Computed values

An O atom (neighbours Ga at 1.90 Å (which has 3 O), Ga at 1.96 Å (5 O), In at 2.13 Å (5 O); 2.66 Å from the defect) at an O vacancy holding two H (charge +1; as H2; the missing O was bonded to 1 In, 2 Ga and 1 Zn; nearest metals Ga at 2.1 Å, Ga at 2.3 Å, In at 2.4 Å, Zn at 2.8 Å and Ga at 3.4 Å) in amorphous mixed oxide of indium, gallium and zinc in the atomic proportions 2:3:1 was studied in HSE06 on r2SCAN geometries (remark: a learned potential made the glass; this form is never the stable one in HSE06), where its site-projected s spin magnetisation (PAW sphere) equals 0.006 electrons and its p component of the local spin magnetization in the PAW sphere equals 0.047 electrons.
Within HSE06 on r2SCAN geometries, an In atom (neighbours O at 2.19, 2.19, 2.20, 2.21, 2.29 and 2.30 Å; nearest metal Zn at 2.85 Å; 3.41 Å from the defect) at interstitial H (charge 0; as H on metal; nearest metals Zn at 1.9 Å, Zn at 2.2 Å, Zn at 2.7 Å, Zn at 2.7 Å and Zn at 2.9 Å) in amorphous In-Zn oxide (In:Zn = 1:3) (remark: a learned potential made the glass; this form is never the stable one in HSE06) is found to have a site-projected s spin magnetisation (PAW sphere) of -0.002 electrons, a p component of the local spin magnetization in the PAW sphere of -0.001 electrons and a d-projected spin population within the atomic PAW sphere of 0.000 electrons.
A Zn atom (neighbours O at 1.91, 1.94, 1.95 and 2.12 Å; H at 1.82 Å; nearest metal In at 3.22 Å; 1.82 Å from the defect) at interstitial H (charge 0; as H on metal; nearest metals Zn at 1.8 Å, Ga at 2.7 Å, Zn at 2.8 Å, Ga at 3.1 Å and Ga at 3.2 Å) in a-InGaZnO$_4$ obtained at a quenching rate of 3 K ps⁻¹ was studied in HSE06 on r2SCAN geometries (remark: a learned potential made the glass; this form is never the stable one in HSE06), where its site-projected s spin magnetisation (PAW sphere) equals -0.010 electrons, its p component of the local spin magnetization in the PAW sphere equals 0.011 electrons and its d-projected spin population within the atomic PAW sphere equals 0.059 electrons.
Within LAK on r2SCAN geometries, a Zn atom (neighbours O at 1.94, 2.03 and 2.07 Å; H at 1.72 and 1.77 Å; nearest metal Zn at 2.82 Å; 1.72 Å from the defect) at an O vacancy holding two H (charge +1; as two H on metals; the missing O was bonded to 4 In and 1 Zn; nearest metals Zn at 1.9 Å, In at 2.4 Å, In at 2.6 Å, In at 2.8 Å and In at 2.8 Å) in amorphous In-Zn oxide (In:Zn = 5:1) (remark: a learned potential made the glass; the structure isn't a minimum in HSE06; this form is never the stable one in HSE06) is found to have a site-projected s spin magnetisation (PAW sphere) of -0.014 electrons, a p component of the local spin magnetization in the PAW sphere of -0.009 electrons and a d-projected spin population within the atomic PAW sphere of 0.076 electrons.
An In atom (neighbours O at 2.11, 2.13, 2.14, 2.21 and 2.27 Å; nearest metal Ga at 3.29 Å; 4.88 Å from the defect) at an O vacancy (charge +1; the missing O was bonded to 4 In; nearest metals In at 1.9 Å, In at 2.3 Å, In at 2.5 Å, In at 2.7 Å and In at 3.6 Å) in amorphous mixed oxide of indium, gallium and zinc in the atomic proportions 2:1:1 was studied in HSE06 on r2SCAN geometries (remark: a learned potential made the glass; this form is never the stable one in HSE06), where its site-projected s spin magnetisation (PAW sphere) equals 0.002 electrons, its p component of the local spin magnetization in the PAW sphere equals 0.001 electrons and its d-projected spin population within the atomic PAW sphere equals 0.000 electrons.
An In atom (neighbours O at 2.13, 2.13, 2.17, 2.21, 2.23 and 2.45 Å; nearest metal In at 3.13 Å; 2.57 Å from the defect) at interstitial H (charge 0; as H on metal; nearest metals Zn at 1.8 Å, Zn at 1.9 Å, Zn at 2.4 Å, In at 2.6 Å and In at 2.9 Å) in amorphous In-Zn oxide (In:Zn = 2:1) was studied in HSE06 on r2SCAN geometries (remark: a learned potential made the glass; the structure isn't a minimum in HSE06; this form is never the stable one in HSE06), where its site-projected s spin magnetisation (PAW sphere) equals -0.002 electrons, its p component of the local spin magnetization in the PAW sphere equals -0.001 electrons and its d-projected spin population within the atomic PAW sphere equals 0.001 electrons.
Within LAK on r2SCAN geometries, an In atom (neighbours O at 2.03, 2.05, 2.17, 2.21, 2.31 and 2.47 Å; nearest metal In at 3.07 Å; 4.82 Å from the defect) at an O vacancy (charge +1; the missing O was bonded to 2 In, 1 Ga and 1 Zn; nearest metals Ga at 2.0 Å, Zn at 2.5 Å, In at 2.7 Å, In at 3.1 Å and In at 3.6 Å) in amorphous mixed oxide of indium, gallium and zinc in the atomic proportions 3:2:1 (remark: a learned potential made the glass; it may ionize in a larger cell; this form is never the stable one in HSE06) is found to have a site-projected s spin magnetisation (PAW sphere) of 0.006 electrons, a p component of the local spin magnetization in the PAW sphere of 0.002 electrons and a d-projected spin population within the atomic PAW sphere of 0.000 electrons.
Within r2SCAN, a Zn atom (neighbours O at 1.89, 1.90, 2.06, 2.22 and 2.39 Å; nearest metal Ga at 2.75 Å; 2.97 Å from the defect) at interstitial H (charge 0; as H on metal; nearest metals Zn at 1.7 Å, Zn at 1.9 Å, Zn at 2.9 Å, Zn at 3.0 Å and Ga at 3.1 Å) in amorphous Ga-Zn mixed oxide with a molar Ga-to-Zn ratio of 1:2 (remark: a learned potential made the glass; this form is never the stable one in HSE06) is found to have a site-projected s spin magnetisation (PAW sphere) of -0.002 electrons, a p component of the local spin magnetization in the PAW sphere of -0.002 electrons and a d-projected spin population within the atomic PAW sphere of 0.007 electrons.
An In atom (neighbours O at 2.13, 2.19, 2.22, 2.22, 2.39 and 2.53 Å; nearest metal Zn at 2.92 Å; 4.74 Å from the defect) at interstitial H (charge 0; as H on metal; nearest metals Zn at 1.7 Å, Ga at 2.0 Å, In at 2.9 Å, In at 3.0 Å and Ga at 3.2 Å) in amorphous mixed oxide of indium, gallium and zinc in the atomic proportions 2:1:2 was studied in r2SCAN (remark: a learned potential made the glass; the structure isn't a minimum in HSE06; this form is never the stable one in HSE06), where its site-projected s spin magnetisation (PAW sphere) equals -0.001 electrons, its p component of the local spin magnetization in the PAW sphere equals 0.000 electrons and its d-projected spin population within the atomic PAW sphere equals 0.001 electrons.
A Zn atom (neighbours O at 1.99, 2.02, 2.07, 2.10 and 2.21 Å; nearest metal Ga at 2.88 Å; 4.77 Å from the defect) at an O vacancy (charge +1; the missing O was bonded to 1 In, 1 Ga and 1 Zn; nearest metals Ga at 1.9 Å, Zn at 2.0 Å, In at 2.9 Å, Ga at 3.1 Å and Ga at 3.2 Å) in amorphous In-Ga-Zn oxide (In:Ga:Zn = 1:2:1) was studied in r2SCAN (remark: a learned potential made the glass; this form is never the stable one in HSE06), where its site-projected s spin magnetisation (PAW sphere) equals 0.001 electrons, its p component of the local spin magnetization in the PAW sphere equals 0.002 electrons and its d-projected spin population within the atomic PAW sphere equals 0.002 electrons.
Within HSE06 on r2SCAN geometries, a Zn atom (neighbours O at 1.92, 1.92, 2.01 and 2.14 Å; H at 1.86 Å; nearest metal Ga at 2.88 Å; 1.86 Å from the defect) at interstitial H (charge 0; as H on metal; nearest metals Zn at 1.9 Å, Ga at 1.9 Å, Ga at 2.2 Å, Ga at 2.9 Å and Zn at 2.9 Å) in amorphous Ga-Zn mixed oxide with a molar Ga-to-Zn ratio of 5:1 (remark: a learned potential made the glass; this form is never the stable one in HSE06) is found to have a site-projected s spin magnetisation (PAW sphere) of -0.005 electrons, a p component of the local spin magnetization in the PAW sphere of -0.001 electrons and a d-projected spin population within the atomic PAW sphere of 0.034 electrons.
A Zn atom (neighbours O at 1.94, 2.01, 2.05 and 2.11 Å; H at 1.73 Å; nearest metal Zn at 2.84 Å; 1.73 Å from the defect) at interstitial H (charge 0; as H on metal; nearest metals Zn at 1.7 Å, Zn at 1.8 Å, Zn at 3.0 Å, Zn at 3.2 Å and Zn at 3.3 Å) in amorphous Ga-Zn mixed oxide with a molar Ga-to-Zn ratio of 1:5 was studied in LAK on r2SCAN geometries (remark: a learned potential made the glass; this form is never the stable one in HSE06), where its site-projected s spin magnetisation (PAW sphere) equals -0.006 electrons, its p component of the local spin magnetization in the PAW sphere equals 0.001 electrons and its d-projected spin population within the atomic PAW sphere equals 0.085 electrons.
Within LAK on r2SCAN geometries, an O atom (neighbours In at 2.11 Å (which has 5 O), In at 2.13 Å (6 O), In at 2.26 Å (7 O), In at 2.31 Å (6 O); 2.81 Å from the defect) at an O vacancy (charge +1; the missing O was bonded to 3 In; nearest metals In at 2.0 Å, In at 2.1 Å, In at 2.3 Å, In at 3.3 Å and Ga at 3.6 Å) in amorphous mixed oxide of indium, gallium and zinc in the atomic proportions 3:1:1 (remark: a learned potential made the glass; it may ionize in a larger cell; this form is never the stable one in HSE06) is found to have a site-projected s spin magnetisation (PAW sphere) of 0.004 electrons and a p component of the local spin magnetization in the PAW sphere of 0.028 electrons.
A Ga atom (neighbours O at 1.85, 1.90, 1.93, 1.94 and 2.02 Å; nearest metal In at 3.02 Å; 2.66 Å from the defect) at interstitial H (charge 0; as H on metal; nearest metals In at 2.1 Å, Ga at 2.7 Å, In at 2.8 Å, In at 3.2 Å and Ga at 3.2 Å) in amorphous In-Ga oxide (In:Ga = 2:1) was studied in r2SCAN (remark: a learned potential made the glass; the structure isn't a minimum in HSE06; this form is never the stable one in HSE06), where its site-projected s spin magnetisation (PAW sphere) equals -0.002 electrons, its p component of the local spin magnetization in the PAW sphere equals -0.003 electrons and its d-projected spin population within the atomic PAW sphere equals 0.000 electrons.
Within r2SCAN, a Ga atom (neighbours O at 1.80, 1.84, 1.84 and 1.88 Å; nearest metal Ga at 2.95 Å; 2.62 Å from the defect) at interstitial H (charge 0; as H on metal; nearest metals Ga at 2.1 Å, Ga at 2.5 Å, In at 2.5 Å, Ga at 2.6 Å and Ga at 3.1 Å) in amorphous In-Ga mixed oxide with a molar In-to-Ga ratio of 1:2 (remark: a learned potential made the glass; this form is never the stable one in HSE06) is found to have a site-projected s spin magnetisation (PAW sphere) of -0.001 electrons, a p component of the local spin magnetization in the PAW sphere of -0.003 electrons and a d-projected spin population within the atomic PAW sphere of -0.001 electrons.
Within r2SCAN, an O atom (neighbours Ga at 1.82 Å (which has 4 O), Ga at 1.85 Å (3 O), Ga at 2.18 Å (5 O); 2.17 Å from the defect) at an O vacancy holding one H (charge 0; as H on metal; the missing O was bonded to 3 Ga; nearest metals Ga at 2.2 Å, Ga at 2.4 Å, Ga at 2.6 Å, Ga at 3.1 Å and Ga at 3.3 Å) in am-Ga$_2$O$_3$ (remark: a learned potential made the glass; this form is never the stable one in HSE06) is found to have a site-projected s spin magnetisation (PAW sphere) of 0.005 electrons and a p component of the local spin magnetization in the PAW sphere of 0.051 electrons.
Within LAK on r2SCAN geometries, an O atom (neighbours Ga at 1.83 Å (which has 3 O), Zn at 1.94 Å (4 O), Zn at 1.98 Å (4 O); 2.82 Å from the defect) at an O vacancy holding one H (charge 0; as H on metal; the missing O was bonded to 2 Ga and 1 Zn; nearest metals Zn at 1.8 Å, Ga at 1.9 Å, Ga at 2.1 Å, Zn at 3.4 Å and Ga at 3.5 Å) in amorphous Ga-Zn oxide (Ga:Zn = 1:1) (remark: a learned potential made the glass; this form is never the stable one in HSE06) is found to have a site-projected s spin magnetisation (PAW sphere) of 0.004 electrons and a p component of the local spin magnetization in the PAW sphere of 0.056 electrons.
Within LAK on r2SCAN geometries, an O atom (neighbours Zn at 1.95 Å (which has 4 O), In at 2.04 Å (5 O), In at 2.05 Å (4 O); 5.42 Å from the defect) at an O vacancy holding one H (charge 0; as H on metal; the missing O was bonded to 1 In and 2 Zn; nearest metals Zn at 1.8 Å, Zn at 2.0 Å, In at 2.1 Å, In at 3.2 Å and Zn at 3.3 Å) in amorphous In-Zn mixed oxide with a molar In-to-Zn ratio of 1:2 (remark: a learned potential made the glass; it may ionize in a larger cell; this form is never the stable one in HSE06) is found to have a site-projected s spin magnetisation (PAW sphere) of 0.008 electrons and a p component of the local spin magnetization in the PAW sphere of 0.057 electrons.
Within HSE06 on r2SCAN geometries, a Zn atom (neighbours O at 1.90, 1.93 and 1.98 Å; nearest metal Ga at 3.08 Å; 2.06 Å from the defect) at an O vacancy (charge +1; the missing O was bonded to 1 Ga and 3 Zn; nearest metals Ga at 1.6 Å, Zn at 2.0 Å, Zn at 2.1 Å, Zn at 2.3 Å and Zn at 3.3 Å) in amorphous mixed oxide of indium, gallium and zinc in the atomic proportions 1:1:2 (remark: a learned potential made the glass; this form is never the stable one in HSE06) is found to have a site-projected s spin magnetisation (PAW sphere) of 0.008 electrons, a p component of the local spin magnetization in the PAW sphere of 0.017 electrons and a d-projected spin population within the atomic PAW sphere of 0.008 electrons.
Within LAK on r2SCAN geometries, a Zn atom (neighbours O at 1.88, 1.90, 1.96 and 2.11 Å; nearest metal Zn at 2.89 Å; 4.42 Å from the defect) at interstitial H (charge 0; as H on metal; nearest metals Zn at 1.7 Å, Zn at 1.7 Å, Zn at 2.8 Å, Zn at 3.0 Å and Zn at 3.1 Å) in amorphous mixed oxide of indium, gallium and zinc in the atomic proportions 1:3:6 (remark: a learned potential made the glass; the structure isn't a minimum in HSE06; this form is never the stable one in HSE06) is found to have a site-projected s spin magnetisation (PAW sphere) of -0.006 electrons, a p component of the local spin magnetization in the PAW sphere of 0.006 electrons and a d-projected spin population within the atomic PAW sphere of 0.046 electrons.
A Zn atom (neighbours O at 1.86, 1.95 and 1.98 Å; H at 1.75 Å; nearest metal Zn at 2.60 Å; 1.75 Å from the defect) at an O vacancy holding one H (charge 0; as H on metal; the missing O was bonded to 2 In and 2 Zn; nearest metals Zn at 1.9 Å, Zn at 2.1 Å, In at 2.1 Å, In at 2.3 Å and In at 3.7 Å) in amorphous mixed oxide of indium, gallium and zinc in the atomic proportions 5:1:6 was studied in HSE06 on r2SCAN geometries (remark: a learned potential made the glass; this form is never the stable one in HSE06), where its site-projected s spin magnetisation (PAW sphere) equals 0.002 electrons, its p component of the local spin magnetization in the PAW sphere equals 0.020 electrons and its d-projected spin population within the atomic PAW sphere equals 0.020 electrons.
Within HSE06 on r2SCAN geometries, an In atom (neighbours O at 2.11, 2.11, 2.17, 2.19, 2.26 and 2.57 Å; nearest metal Ga at 3.29 Å; 5.13 Å from the defect) at an O vacancy (charge +1; the missing O was bonded to 1 Ga and 2 Zn; nearest metals Ga at 1.8 Å, Zn at 2.0 Å, Zn at 2.3 Å, Ga at 3.2 Å and Ga at 3.5 Å) in amorphous mixed oxide of indium, gallium and zinc in the atomic proportions 1:4:1 (remark: a learned potential made the glass; this form is never the stable one in HSE06) is found to have a site-projected s spin magnetisation (PAW sphere) of 0.003 electrons, a p component of the local spin magnetization in the PAW sphere of 0.002 electrons and a d-projected spin population within the atomic PAW sphere of 0.000 electrons.
An O atom (neighbours Zn at 1.99 Å (which has 4 O), Zn at 2.06 Å (5 O), In at 2.10 Å (5 O), In at 2.19 Å (4 O); 3.26 Å from the defect) at an O vacancy (charge +1; the missing O was bonded to 2 In and 2 Zn; nearest metals In at 2.0 Å, Zn at 2.1 Å, In at 2.5 Å, Zn at 2.6 Å and Zn at 3.4 Å) in amorphous In-Zn oxide (In:Zn = 1:5) was studied in r2SCAN (remark: a learned potential made the glass; it may ionize in a larger cell; this form is never the stable one in HSE06), where its site-projected s spin magnetisation (PAW sphere) equals 0.009 electrons and its p component of the local spin magnetization in the PAW sphere equals 0.051 electrons.